Computed values

1. w-BN (No. 186), (101̄0) plane strained biaxially by -2.4%: DFT (PBE) strain energy per atom 24.12 meV/atom, mean in-plane stress σ∥ (positive = tensile) -26.88 GPa
2. MgHgS₂ (No. 115), (001) plane strained biaxially by +1%: PET-OMat-S (machine-learned potential) strain energy per atom 0.674 meV/atom, mean in-plane stress σ∥ (positive = tensile) 0.419 GPa
3. β-CoAl, (001) plane strained biaxially by -0.5%: PET-OMAD-S (machine-learned potential) strain energy per atom 0.543 meV/atom, mean in-plane stress σ∥ (positive = tensile) -1.513 GPa
4. omega-phase Ti, +0.5% uniaxial deformation along [11̄00]: GFN1-xTB (tight binding) strain energy per atom 0.367 meV/atom, uniaxial normal stress (compression negative) 0.777 GPa
5. CaGaSiH (No. 156), (0001) plane strained biaxially by -1.5%: DFT (r2SCAN) strain energy per atom 4.824 meV/atom, mean in-plane stress σ∥ (positive = tensile) -3.135 GPa
6. marcasite-type RuAs2 (Pnnm), -1% biaxial strain in the (001) plane: DFT (PBEsol) strain energy per atom 4.789 meV/atom, mean in-plane stress σ∥ (positive = tensile) -4.600 GPa
7. HfSiC₂ (No. 160), under biaxial strain of +1% in the (0001) plane, other dimensions fixed: DFT (PBEsol) strain energy per atom 2.794 meV/atom, mean in-plane stress σ∥ (positive = tensile) 3.726 GPa
8. Al₂NP (No. 160), under biaxial strain of -2.4% in the (0001) plane, other dimensions fixed: vdW-DF-C09 strain energy per atom 13.58 meV/atom, mean in-plane stress σ∥ (positive = tensile) -6.399 GPa
9. B1 SrO, (001) plane strained biaxially by +1.5%: rigid-ion Morse (force field) strain energy per atom 4.244 meV/atom, mean in-plane stress σ∥ (positive = tensile) 2.550 GPa
10. zinc-blende CdTe (F-43m), +1.5% biaxial strain in the (001) plane, other dimensions held: Stillinger-Weber (force field) strain energy per atom 3.036 meV/atom, mean in-plane stress σ∥ (positive = tensile) 0.917 GPa
11. zinc-blende ZnSe (F-43m), -1% uniaxial strain along [001]: Stillinger-Weber (force field) strain energy per atom 0.430 meV/atom, uniaxial normal stress (compression negative) -0.602 GPa
12. B₂NP (No. 38), -4.5% uniaxial deformation along [100]: r2SCAN+rVV10 strain energy per atom 34.14 meV/atom, uniaxial normal stress (compression negative) -22.89 GPa
13. rock-salt PbTe (Fm-3m), +1% biaxial strain in the (001) plane: GFN1-xTB (tight binding) strain energy per atom 5.650 meV/atom, mean in-plane stress σ∥ (positive = tensile) 2.892 GPa
14. cubic SrCl₂, -4.5% uniaxial deformation along [111], cell otherwise fixed: PET-OMat-S (machine-learned potential) strain energy per atom 9.277 meV/atom, uniaxial normal stress (compression negative) -2.356 GPa
15. rutile RuO₂, (001) plane strained biaxially by +1.5%: PET-MAD-S 1.6 (machine-learned potential) strain energy per atom 5.541 meV/atom, mean in-plane stress σ∥ (positive = tensile) 5.522 GPa
16. BeZnS₂ (No. 156), (0001) plane strained biaxially by +3%: PET-MAD-S 1.6 (machine-learned potential) strain energy per atom 16.31 meV/atom, mean in-plane stress σ∥ (positive = tensile) 4.871 GPa
17. InAlPAs (No. 25), (001) plane strained biaxially by -1%: PET-OMAD-S (machine-learned potential) strain energy per atom 1.384 meV/atom, mean in-plane stress σ∥ (positive = tensile) -0.933 GPa
18. SnSi₅ (No. 119), (001) plane strained biaxially by +3%: PET-MAD-S 1.6 (machine-learned potential) strain energy per atom 15.24 meV/atom, mean in-plane stress σ∥ (positive = tensile) 3.549 GPa
19. rock-salt MgS (No. 225), +3% uniaxial deformation along [110], cell otherwise fixed: SevenNet-0 (machine-learned potential) strain energy per atom 5.795 meV/atom, uniaxial normal stress (compression negative) 3.395 GPa
20. Al2BAs3 (I-4m2), -0.5% biaxial strain in the (110) plane: DFT (PBEsol) strain energy per atom 0.478 meV/atom, mean in-plane stress σ∥ (positive = tensile) -0.722 GPa
21. Si₂GeSn (No. 115), (001) plane strained biaxially by +1%: DFT (LDA) strain energy per atom 1.788 meV/atom, mean in-plane stress σ∥ (positive = tensile) 1.219 GPa
22. Pt (Fm-3m), +3% biaxial strain in the (001) plane: EAM (force field) strain energy per atom 5.000 meV/atom, mean in-plane stress σ∥ (positive = tensile) 1.471 GPa
23. D022 TiAl3 (I4/mmm), +0.75% biaxial strain in the (001) plane: EAM (force field) (remark: doubtful: it relaxed to a cell whose proportions differ from the given one's by over 8%) strain energy per atom 0.869 meV/atom, mean in-plane stress σ∥ (positive = tensile) 1.090 GPa
24. 1T-SnS₂, (0001) plane strained biaxially by -2%: SevenNet-l3i5+D3(BJ) (machine-learned potential) strain energy per atom 8.818 meV/atom, mean in-plane stress σ∥ (positive = tensile) -3.256 GPa